Computed values

According to r2SCAN+rVV10, C9Pr2Si2 (space group P6/mmm) has an E_form of -0.2 eV atom⁻¹.
According to r2SCAN+rVV10, Ba23BiS56Th7Y (space group Cm) has an E_form of -2.0 eV atom⁻¹.
At the hybrid DFT (HSE06) level, Ir8O30Rb15Sc7 (space group C2/m) shows an E_form of -1.8 eV atom⁻¹.
At the DFT (r2SCAN) level, Pd5Te (space group C2/m) shows an E_form of -0.2 eV atom⁻¹.
At the r2SCAN+rVV10 level, Cu6P12SSi6Sn4 (space group I-43m) shows an E_form of -0.2 eV atom⁻¹.
According to DFT (r2SCAN), FHf5O29YZr10 (space group P1) has an E_form of -3.6 eV atom⁻¹.
At the DFT (r2SCAN) level, KYH4 (space group R-3m) shows an E_form of -0.5 eV atom⁻¹.
According to DFT (r2SCAN), Fe3Hg2Th (space group P6/mmm) has an E_form of 0.2 eV atom⁻¹.
According to DFT (r2SCAN), AlInP2 (space group Pmc2_1) has an E_form of -0.5 eV atom⁻¹.
At the r2SCANh level, In15O40PSi7Sn (space group Pm) shows an E_form of -2.2 eV atom⁻¹.
At the DFT (r2SCAN) level, AgVF6 (space group R-3) shows an E_form of -2.5 eV atom⁻¹.
According to DFT (r2SCAN), Li2NaNbO12Si4 (space group P2_1) has an E_form of -2.9 eV atom⁻¹.